First-principles data

We ran HSE06 on Si-site Au (Au_Si) in 4H-SiC (lowest-energy configuration for each charge state) (remark: not checked against measurements) and found that its relaxation volume ΔV_rel of the 0 charge state is 8.8 Å³, its slope of the defect formation energy versus biaxial strain in the (001) plane (tensile positive) for charge state 0 is -225 meV/% and its formation energy change per unit tensile strain under [100] uniaxial stress, defect charge 0 is -89 meV/%.

We ran r2SCAN on N on O's site in monoclinic HfO2 [P21/c] (in its lowest form at each charge) (remark: not checked against measurements) and found that its trace of the relaxation volume tensor for q = +4, EF at the VBM is 8.6 Å³ and its relaxation volume for q = +4, EF at the CBM is 12.1 Å³.

We ran r²SCAN (VASP) on N-site As at the (111) ISF in AlN [No. 216] (q = 0) and found that its relaxation volume at a bulk-like site far from the fault plane is 18.0 Å³.